Calculated properties

At the PBEsol+SOC level, TiCoCuGa (F-43m, no. 216) (at 4 GPa) shows a density of states within about 0.2 eV of the Fermi level of 0.905 states/eV per atom. According to PBEsol, LaScAl2 (Fm-3m, no. 225) has a density of states within about 0.2 eV of the Fermi level of 0.428 states/eV per atom, a mean Fermi velocity of 4.272 10⁵ m/s, a shear modulus (Hill average) of 41.09 GPa, a Young's modulus (Hill average) of 101.6 GPa, an elastic constant C11 of 86.32 GPa and an elastic constant C12 of 53.08 GPa. At the r2SCAN level, In2Ga2AsBi3 (Pmm2, no. 25) shows a density of states within about 0.2 eV of the Fermi level of 0.065 states/eV per atom. At the WC level, TaMo2Mn (Immm) shows a density of states within about 0.2 eV of the Fermi level of 0.696 states/eV per atom and a mean Fermi velocity of 5.111 10⁵ m/s. At the vdW-DF-cx level, Ti5MoCo4 (P4/mmm) shows a density of states within about 0.2 eV of the Fermi level of 1.042 states/eV per atom. At the r2SCAN level, YRhSi (P4/nmm, no. 129) shows a density of states within about 0.2 eV of the Fermi level of 0.611 states/eV per atom, a shear modulus (Hill average) of 68.14 GPa, a Young's modulus (Hill average) of 169.9 GPa, an elastic constant C11 of 213.1 GPa, an elastic constant C12 of 85.28 GPa and an elastic constant C13 of 78.67 GPa. At the HISS level, delta-AuSn (P63/mmc, no. 194) (+3% uniaxial strain along [1-100]) shows a density of states within about 0.2 eV of the Fermi level of 0.302 states/eV per atom, a mean Fermi velocity of 11.89 10⁵ m/s, an energy relative to the unstrained cell of 1.304 meV/atom and a uniaxial stress, positive in tension of 1.146 GPa. According to r²SCAN+rVV10, Zr2MoS6 (C2/m, no. 12) has a density of states within about 0.2 eV of the Fermi level of 0.344 states/eV per atom, a spin polarisation near the Fermi level of 99.83 % and a largest spin moment on one atom of 1.515 μB. According to LDA, Zn2PtAg (P4/mmm, no. 123) has a density of states within about 0.2 eV of the Fermi level of 0.290 states/eV per atom. According to LDA, MoN (P63/mmc) has a density of states within about 0.2 eV of the Fermi level of 0.376 states/eV per atom. At the HSE06 level, Hf2WN (Immm, no. 71) shows a density of states within about 0.2 eV of the Fermi level of 0.455 states/eV per atom and a mean Fermi velocity of 3.800 10⁵ m/s. At the PBEsol level, Ca2RhNiZn (Imm2, no. 44) (at 6 GPa) shows a density of states within about 0.2 eV of the Fermi level of 0.419 states/eV per atom.